HSE gives the (110) face of Sr₂HgGe (space group Fm3̄m, no. 225) (film thickness 13.6 Å) (remark: doubtful) a work function of 3.00 eV. HSE predicts that the (100) face of MgZr₃ (space group Pmmn, no. 59) (film thickness 10.3 Å) has a work function of 4.09 eV. HSE predicts that the (100) surface of HfMoO4 (space group Cmmm) (10.0 Å film) has a work function of 5.19 eV. HISS gives the (100) face of RhCu₅ (space group Cmmm, no. 65) (film thickness 7.3 Å) a work function of 4.58 eV.